Calculated properties

compound, case, theory, remark, harmonic wavenumber [cm-1]
α-cristobalite SiO2(101) with 4.9 single silanols per nm², "band of the Si-O stretch of O bonded to Hf and Si (one mode per cell) at the reacting site after the step Hf-O-H* + Ti(OMe)4 → Hf-O-Ti(OMe)3* + MeOH (earlier: HfCl4 binds at O-H and loses Cl as HCl, then H2O replaces the grafted group's Cl with OH, releasing HCl (three times)), 1.6 nm² cell", DFT (PBEsol), such values missed their lab check in r2SCAN+rVV10; the product may have lower forms, 1032